Compound  Symmetry  Theory  Calculated E<sub>g</sub>^dir [eV]
BaLa<sub>2</sub>MnSeS<sub>4</sub>  I4/mcm  HSE06  2.08
NaMg7V2O9F  P4/mmm  HSE06  3.49
Pb7Mn2Si6O21  R32  HSE06  3.65
Al<sub>2</sub>TeO<sub>6</sub>  P-31m  HSE06  3.60